## gupeiite (Fe₃Si), Fe-site Na (next to 4 Fe and 4 Si), on 1 of 24 sublattice sites
r²SCAN+rVV10 results
density of states within about 0.4 eV of the Fermi energy: 0.635 states/eV per atom
spin polarization around the Fermi energy: -38.04 %
total spin moment m_s of the cell: 51.86 μB
max. atomic spin moment m_s: 2.705 μB

## Ba2Se3 (P-1), (010) surface, 9.8 Å film
HSE results
ionisation energy: 4.25 eV

## Ga1 In2 Sb3 (P3m1, trigonal), Sb-site Se (site 4 of 6), on 1 of 18 sublattice sites
r²SCAN results
cell parameter a: 4.518 Å
unit-cell parameter c: 22.40 Å
average distance from the impurity site to the 4 nearest atoms: 2.739 Å
relative variation of the volume per atom: -0.374 %

## Nb1 O8 Ta1 Ti1 V1 (Pmm2, orthorhombic)
MACE-MPA-0 (machine-learned potential) results
remark: doubtful: the cell and its end members may not have kept one structure
alloy formation enthalpy from the Pm parent compounds TiV₂NbO₈ and TiTa₂NbO₈: -73.03 meV/atom

## Cd2ZnWO6 (P21/c), Hg substituting for Zn, 1 in 4
HSE results
calculated largest energy gap near the Fermi level: 3.137 eV
calculated electronic gap between occupied and empty levels: 3.137 eV

## Cu2 Ge1 S3 (Imm2, orthorhombic), S-site As (next to 3 Cu and 1 Ge), on 1 of 15 sublattice sites
r²SCAN results
energy of substitution: 1.36 eV

## Ba2 O8 Si3 (P2₁/c, monoclinic), (001) surface plane, slab thickness = 13.9 Å
SevenNet-0+D3(BJ) (machine-learned potential) results
specific surface energy: 1.17 J m⁻²

## Ge1 Si2 (Pmna, orthorhombic), (001) surface plane, hydrogen-terminated film, 11.0 Å thick
LDA results
CBM depth below vacuum: 3.96 eV